{"formula": "ZnCd4S4Se", "sg": "Imm2", "xc": "PET-OMAD-S (machine-learned potential)", "volume [Å³/atom]": 24.2}
{"formula": "MgHgS2", "sg": "Pmc21", "case": "(110) surface, 10.6 Å film", "xc": "r2SCAN+rVV10", "electron affinity (EA) [eV]": 4.27}